DFT results

crystal & space group & system & functional & electronic DOS in a window of about ±0.4 eV centered on the Fermi energy [states/eV per atom] \\
\hline
Au₆Si & P4/mmm, No. 123 & Cu_Au (site 2 of 3), 1 of 24 replaced & LDA & 0.312 \\
Ni₅AgTe₈ & I4̄m2, No. 119 & - & TM & 0.649 \\